## Li2AgAuGa4O8 in P2/m
r²SCAN results
D_calc: 7.26 g cm⁻³
atomization energy per atom: 4.50 eV atom⁻¹

## σ-W2Os
r²SCAN results
D_calc: 19.98 g cm⁻³
energy above the lowest-energy combination of other phases: 38 meV atom⁻¹
total density of states (TDOS) at E_F: 0.64 per eV per atom